Pb7Bi4Te11Se2 (C2/m) / phonons at Γ and the response to a field (r2SCAN+rVV10) / εs (AMSET input): 105.2 / effective POP energy: 13 meV
tetragonal Ba2GeP4 (I-42d, no. 122), temperature: 600, bands: hse06, carriers: electrons, doping: 19 / phonons at Γ and the response to a field (r2SCAN) / εs (AMSET input): 17.2 / effective POP energy: 20 meV